- fcc aluminum: DFT (PBEsol) B_0 83 GPa; vs experimental value: bulk modulus 72 GPa (298 K)
- AgPN2 in I-42d, no. 122: DFT (PBEsol) B_0 200 GPa
- Heusler TiCu2Al, pressure: 4 GPa: PET-OMAD-S (machine-learned potential) B_0 150 GPa
- NbTaMo2 in Fm-3m, no. 225: DFT (PBEsol) B_0 241 GPa
- PtAuCu6 in Fm-3m, no. 225: EAM (force field) B_0 121 GPa
- palladium in Fm-3m, no. 225: DFT (PBEsol) B_0 206 GPa; vs experimental value: bulk modulus 180.8 GPa (300 K)
- Ca4Se3O in Pm-3m: DFT (LDA) B_0 64 GPa
- TaIrCu2 in P4/mmm: PET-OMAD-S (machine-learned potential) B_0 229 GPa
- Ta2VB6 in R-3m, no. 166: DFT (PBEsol) B_0 310 GPa
- CdAg in Pm-3m, on the lattice of MgAg: DFT (PBE) B_0 94 GPa
- CuNiAl2 in Fm-3m, no. 225: DFT (PBEsol) B_0 154 GPa
- Rb4IBr3 in Pm-3m, no. 221: optB88-vdW B_0 14 GPa
- HfMoVC2 in R3m: DFT (r2SCAN) B_0 236 GPa
- B2 ScRu in Pm-3m, no. 221: DFT (PBEsol) B_0 157 GPa
- rock salt lead selenide: DFT (PBEsol) B_0 54 GPa; vs experimental value: bulk modulus 54 GPa (clausthalite)
- AlB3N4 in P-4m2, -0.75% biaxial strain in the (100) plane: DFT (PBEsol) B_0 337 GPa